Simulation summary

With PBEsol+DMFT, we obtain for the (010) surface of orthorhombic Ta5Ru in Cmmm (6.8 Å film) a largest lasting moment of a d shell in the paramagnet of 0.112 μB, a largest instantaneous moment of a d shell of 1.525 μB and a mass enhancement of the quasiparticles of 1.032.
Calculations on Ca substituting for Mg in Sr3Mg2Cu2As4 in P-3m1 (1 in 8) with r2SCAN meta-GGA yield a substitution energy of -0.06 eV.
With DFT-LDA, we obtain for the (100) surface of tetragonal Pb4SnTe5 in I4/mmm (6.8 Å film) (remark: doubtful: it includes the strain energy of another functional's geometry) a surface energy of 0.56 J/m².
With DFT-LDA, we obtain for a neutral Bi vacancy in InSnBi in P3m1 (27-atom cell) a density of states within about 0.4 eV of the Fermi level of 0.535 states/eV per atom.